Simulation summary

Calculations on hexagonal V3KSi2O9 (P63/mmc, #194) with r2SCAN+U yield a bulk modulus of 117 GPa. With r2SCAN+rVV10, we obtain for cubic GaTaCo2 (Fm-3m, #225) a bulk modulus of 225 GPa. Calculations on NaAu4Ga2 (P21/c) with r²SCAN yield a bulk modulus of 88 GPa. With r2SCAN+rVV10, we obtain for zinc-blende beryllium polonide (F-43m, #216) a bulk modulus of 52 GPa. Calculations on orthorhombic bismuth oxysulfide (Bi2O2S) (Pnnm, #58) with r²SCAN yield a bulk modulus of 57 GPa. With r²SCAN, we obtain for B19 IrW a bulk modulus of 359 GPa. With r²SCAN, we obtain for tetragonal MnCu2GeSe4 (I-42m, #121) a bulk modulus of 65 GPa. With r²SCAN, we obtain for tetragonal Nb4SrO6 (P4/mmm, #123) a bulk modulus of 203 GPa. Calculations on tetragonal In2Ir2Ac (I4/mmm, #139) with r2SCAN+rVV10 yield a bulk modulus of 120 GPa. Calculations on monoclinic Nb2K3S11 (C2/c, #15) with r2SCAN+rVV10 yield a bulk modulus of 18 GPa. With r2SCAN+rVV10, we obtain for LaGa2 (P6/mmm) a bulk modulus of 76 GPa. With r2SCAN+D4, we obtain for tetragonal Nb5S4 (I4/m, #87) a bulk modulus of 147 GPa. Calculations on tetragonal TiSmGe (I4/mmm, #139) with r²SCAN yield a bulk modulus of 86 GPa. Calculations on cubic IrNiSi (F-43m, #216) with r²SCAN yield a bulk modulus of 233 GPa. With r²SCAN, we obtain for orthorhombic Sc3Te (Cmcm, #63) a bulk modulus of 69 GPa. Calculations on Tb2NiRh2 (Cmce) with r²SCAN yield a bulk modulus of 124 GPa. With r2SCAN+rVV10, we obtain for RbLiSnF6 (P-31c) a bulk modulus of 31 GPa. Calculations on La2NiIr2 (Immm) with r²SCAN yield a bulk modulus of 117 GPa. With r2SCAN+rVV10, we obtain for triclinic TiSb3C8N8H20F24 (P1, #1) a bulk modulus of 18 GPa. Calculations on tetragonal RhSrGe3 (I4mm, #107) with r²SCAN yield a bulk modulus of 90 GPa. Calculations on cubic Zn3FeZr4 (Im-3m, #229) with r²SCAN yield a bulk modulus of 113 GPa. With r²SCAN, we obtain for monoclinic Pd4Hf3As4 (Pm, #6) a bulk modulus of 137 GPa. Calculations on AgAlSiSe4 (I-4) with r2SCAN+rVV10 yield a bulk modulus of 43 GPa. With r²SCAN, we obtain for hexagonal Be2Ru (P63/mmc, #194) a bulk modulus of 209 GPa.